A sheet of AlBN2 was studied in DFT (PBE) (remark: doubtful: the cell and its end members may not have kept one structure), where its mixing energy relative to isostructural BN and AlN sheets equals 291.8 meV atom⁻¹.

Within DFT-LDA, a sheet of Al3BN4 (remark: doubtful: the cell and its end members may not have kept one structure) is found to have a mixing energy relative to isostructural BN and AlN sheets of 195.2 meV atom⁻¹.